DFT results

Q: What does transition-state theory on r2SCAN+rVV10 (no better than guessing on published processes) give for the initial uptake of dichlorobis(cyclopentadienyl)hafnium with no inhibitor on clean Cu(111) vs. amorphous HfO$_2$ with 6.7 OH/nm² (precursor pressure of 10 Pa) (remark: this method missed its lab check on sticking probabilities; first steps on ideal surfaces, not a film's selectivity; one patch of a glass that a learned potential made; the limits are for a further step that takes 1 s or no time; this approach missed its lab check on selectivity; uptake on Cu(111) may be too high)?
A: The lower limit of log10 of the uptake-rate ratio Cu(111)/HfO$_2$ at 150 °C is -3.1, the lower limit of log10 of the uptake-rate ratio Cu(111)/HfO$_2$ at 250 °C is -5.2, the lower limit of log10 of the uptake-rate ratio Cu(111)/HfO$_2$ at 350 °C is -4.9, the upper limit of log10 of the uptake rate on Cu(111) over that on HfO$_2$ at 150 °C is 0.0, the upper limit of log10 of the uptake rate on Cu(111) over that on HfO$_2$ at 250 °C is 0.1 and the upper limit of log10 of the uptake rate on Cu(111) over that on HfO$_2$ at 350 °C is 0.2.